Calculated properties

Ni3S (Cmcm); PET-OMat-S (machine-learned potential); lowest optical phonon at the zone centre (negative if imaginary) 59.91 cm⁻¹
rock-salt AlN, -3.6% (001) biaxial strain; r2SCAN+D3(BJ)-ATM; lowest optical phonon at the zone centre (negative if imaginary) 313.8 cm⁻¹; mean electronic relative permittivity 4.633; long-wavelength refractive index (mean over directions) 2.152; birefringence (extraordinary less ordinary index) 0.070; vs measured: unstrained AlN (P63mc): electronic permittivity = 4.6, refractive index = 2.19 (at 589 nm)
Bi4SOSe2Cl4 (Cm), +4.5% [001] uniaxial strain; r2SCAN+D3(BJ); lowest optical phonon at the zone centre (negative if imaginary) -30.22 cm⁻¹
Ba4O3 (P-43m), +3.6% (111) biaxial strain; DFT-HSE06; lowest optical phonon at the zone centre (negative if imaginary) 77.46 cm⁻¹
ordered W0.25Mo0.75Se2 (P-6m2), +1.5% [11-20] uniaxial strain, lateral dimensions fixed; PET-OMAD-S+D3(BJ) (machine-learned potential); lowest optical phonon at the zone centre (negative if imaginary) 20.85 cm⁻¹
KNaLiVSe4 (I-4); DFT-r2SCAN; lowest optical phonon at the zone centre (negative if imaginary) 49.62 cm⁻¹
HgBe4S5 (I-4m2); PET-MAD-S 1.6+D3(BJ) (machine-learned potential); lowest optical phonon at the zone centre (negative if imaginary) 22.10 cm⁻¹
ordered Mo1.5W0.5N (Pmm2); DFT-HSE06; lowest optical phonon at the zone centre (negative if imaginary) 138.1 cm⁻¹
SiH3I (Pmn21); rVV10; lowest optical phonon at the zone centre (negative if imaginary) 32.23 cm⁻¹
ZnPbBi2 (I-42d), in the unit cell of ZnSnBi2; DFT-r2SCAN; lowest optical phonon at the zone centre (negative if imaginary) 17.66 cm⁻¹
Heusler MnCo2Si (Fm-3m), +3% (110) biaxial strain; MACE-MPA-0 (machine-learned potential); lowest optical phonon at the zone centre (negative if imaginary) 187.7 cm⁻¹
BeHg2Zn2Se5 (I-4m2); DFT-r2SCAN; lowest optical phonon at the zone centre (negative if imaginary) 22.00 cm⁻¹; mean lattice thermal conductivity at 300 K 1.675 W/(m K); lattice thermal conductivity across the c axis at 300 K 2.070 W/(m K); mean lattice thermal conductivity at 300 K with a single isotope of each element 1.697 W/(m K)
TaPt2 (Immm), +1.2% shear strain between [100] and [010]; PET-MAD-S 1.6 (machine-learned potential); lowest optical phonon at the zone centre (negative if imaginary) 101.4 cm⁻¹
SnHgS2 (R3m); PET-MAD-S 1.6 (machine-learned potential); lowest optical phonon at the zone centre (negative if imaginary) 19.69 cm⁻¹
YSAt (P21/m), in the unit cell of BiSAt; DFT-r2SCAN; lowest optical phonon at the zone centre (negative if imaginary) 41.47 cm⁻¹; mean electronic relative permittivity 4.324; long-wavelength refractive index (mean over directions) 2.079
SrSnS2 (P4/mmm), in the unit cell of CaSnS2; DFT-r2SCAN; lowest optical phonon at the zone centre (negative if imaginary) -110.6 cm⁻¹
K2AlTlTe4 (I-42m); r2SCAN+D3(BJ)-ATM; lowest optical phonon at the zone centre (negative if imaginary) 43.89 cm⁻¹
BaAl2O4 (P6322), +0.75% uniaxial strain along [1-100]; B3LYP+SOC; lowest optical phonon at the zone centre (negative if imaginary) 39.97 cm⁻¹
Rb4SnP2 (R-3m); SevenNet-0 (machine-learned potential); lowest optical phonon at the zone centre (negative if imaginary) -60.68 cm⁻¹
MgAgCl3 (R-3), +4.5% biaxial (0001) strain at constant perpendicular cell length; DFT-r2SCAN; lowest optical phonon at the zone centre (negative if imaginary) 23.36 cm⁻¹; mean electronic relative permittivity 3.069; long-wavelength refractive index (mean over directions) 1.752
CuCd2GaSe4 (I-4); DFT-r2SCAN; lowest optical phonon at the zone centre (negative if imaginary) 48.47 cm⁻¹
Ga4NP2As (Cm); GFN1-xTB (tight binding); lowest optical phonon at the zone centre (negative if imaginary) 61.60 cm⁻¹
Pt2Al3 (I4/mmm), in the unit cell of Ru2Al3; DFT-HSE06; lowest optical phonon at the zone centre (negative if imaginary) 81.95 cm⁻¹
Ga5Al3N8 (P3m1); DFT-r2SCAN; lowest optical phonon at the zone centre (negative if imaginary) 66.34 cm⁻¹; mean electronic relative permittivity 4.916; long-wavelength refractive index (mean over directions) 2.217; birefringence (extraordinary less ordinary index) 0.031